r2SCAN meta-GGA predicts that HfCoGa [P-62m] has a V/N of 15 A^3/atom.

r2SCAN meta-GGA predicts that BaPdH6 [R-3m] has a V/N of 12 A^3/atom.

r2SCAN meta-GGA gives Ca2Mo3O8 [R3m] a V/N of 12 A^3/atom.

r2SCAN+rVV10 predicts that Li2MgRuSi [R3m] has a V/N of 14 A^3/atom.

r2SCAN meta-GGA predicts that Sr3Sb2O8 [R-3m] has a V/N of 16 A^3/atom.

r2SCAN+U predicts that Li2VIO7 [P1] has a V/N of 11 A^3/atom.

r2SCAN meta-GGA predicts that Y3GaS6 [Cmc2_1] has a V/N of 23 A^3/atom.

r2SCAN meta-GGA predicts that Hf6NiSi3 [Amm2] has a V/N of 18 A^3/atom.

DFT (PBE) predicts that Rb2PdBr4 [P4/mmm] has a V/N of 40 A^3/atom.

HSE06 hybrid DFT gives Be3H4F2 [C2] a V/N of 11 A^3/atom.

r2SCAN+U predicts that NiMnF4 [Pmc21] has a V/N of 13 A^3/atom.

r2SCAN meta-GGA gives Li5SrO2N [P6_3/mmc] a V/N of 10 A^3/atom.

r2SCAN+U predicts that Ac2NiTcO6 [P2_1/c] has a V/N of 13 A^3/atom.

r2SCAN meta-GGA predicts that KGdSiTe4 [Pnma] has a V/N of 38 A^3/atom.

r2SCANh predicts that ScCrF5 [P-1] has a V/N of 15 A^3/atom.

r2SCAN+U gives Li2CoCrO4 [R-3m] a V/N of 8 A^3/atom.